InGaAl2N4 in Cm, neutral Al vacancy (site 4 of 4), supercell size: 32 atoms, reference: pure elements; SevenNet-0 (machine-learned potential); E_f 8.0 eV
Cd4Te3Se in R3m, neutral Cd vacancy (site 2 of 2), -3% biaxial (111) strain, 32-atom supercell, elemental reference states; LDA (remark: doubtful); E_f 1.8 eV
fluorite-type PtAl2 in Fm-3m, neutral Al-on-Pt antisite, 48-atom cell, Al-rich; PET-OMAD-S (machine-learned potential); E_f 0.2 eV
La2Ir2I in P63/mmc, neutral I vacancy, 30-atom cell, from the pure elements; PET-OMat-S (machine-learned potential); E_f 3.2 eV
InGa5As2Sb4 in P1, neutral Sb self-interstitial, supercell size: 24 atoms, reference: pure elements; LDA (remark: doubtful: it includes the strain energy of another functional's geometry); E_f 2.1 eV
GeSb2Te4 in R3m, neutral Te vacancy (next to 3 Ge), supercell size: 28 atoms, reference: pure elements; LDA (remark: doubtful: it includes the strain energy of another functional's geometry); E_f 2.3 eV
VNbO4 in P2_1/c, neutral O vacancy (next to 1 Nb and 2 V), supercell size: 36 atoms, reference: pure elements; PBEsol; E_f 5.1 eV
Sb2Se3, neutral Sb vacancy (6-fold site) in a sheet, Sb-rich case, periodic cell with 30 atoms; PET-MAD-S 1.6 (machine-learned potential); E_f 2.1 eV
TiTaNbO6 in C2/m, neutral Ta vacancy (site 2 of 2), supercell size: 36 atoms, reference: pure elements; r²SCAN (remark: doubtful: it includes the strain energy of another functional's geometry); E_f 2.6 eV
Zn2Ga3AlO8 in R-3m, neutral Ga-on-Zn antisite defect, supercell size: 28 atoms, reference: pure elements; PBEsol; E_f 1.1 eV
InGaZnO4 in R3m, neutral Zn vacancy, 28-atom cell, from the pure elements; PET-OMat-S (machine-learned potential); E_f 5.8 eV
HfGeSi4N8 in I-4, neutral H interstitial, supercell size: 28 atoms, reference: pure elements; r²SCAN (remark: doubtful: it includes the strain energy of another functional's geometry); E_f 1.9 eV
Si7Ge in P-43m, neutral Ge-on-Si antisite defect (next to 1 Ge and 3 Si), Ge-rich case, periodic cell with 32 atoms; LDA (remark: doubtful: it includes the strain energy of another functional's geometry); E_f 0.0 eV
Sc4YN5 in C2/m, neutral Y vacancy, supercell size: 50 atoms, reference: pure elements; revPBE (remark: doubtful: it includes the strain energy of another functional's geometry); E_f 8.0 eV
Zr3Ta3Al2C4 in P-3m1, neutral Al vacancy, supercell size: 36 atoms, reference: pure elements; PET-OMAD-S (machine-learned potential); E_f 2.6 eV
Co3NiSi8 in Cmmm, neutral Si interstitial, 24-atom cell, from the pure elements; PBE (remark: doubtful: it includes the strain energy of another functional's geometry); E_f 3.6 eV
Al5P4As in Cm, neutral P-on-Al antisite defect (next to 2 As and 2 P), supercell size: 30 atoms, reference: pure elements; PBE+D3 (remark: doubtful: it includes the strain energy of another functional's geometry); E_f 2.7 eV
Nb2WCN2 in P3m1, neutral W vacancy, 24-atom cell, from the pure elements; PBE; E_f 4.9 eV
Be2Zn3S4Se in R3m, neutral S vacancy (site 4 of 4), supercell size: 40 atoms, reference: pure elements; r²SCAN; E_f 4.0 eV
Ti2Pt2GeSi in R3m, neutral Si vacancy, supercell size: 24 atoms, reference: pure elements; LDA (remark: doubtful: it includes the strain energy of another functional's geometry); E_f 4.6 eV
LaAlO3 in I4/mcm, neutral La-on-Al antisite, 40-atom cell, from the pure elements; PBE; E_f 5.1 eV
CdI2-type FeI2, neutral Fe vacancy, I-rich case, periodic cell with 24 atoms; r2SCAN+rVV10 (remark: doubtful: it includes the strain energy of another functional's geometry); E_f -1.4 eV
Sn4S7Se in Pm, neutral S vacancy (site 4 of 7), supercell size: 24 atoms, reference: pure elements; PBE+D3; E_f 1.5 eV
CsRbTeBr6 in F-43m, neutral Rb vacancy, supercell size: 36 atoms, reference: pure elements; PBE; E_f 4.3 eV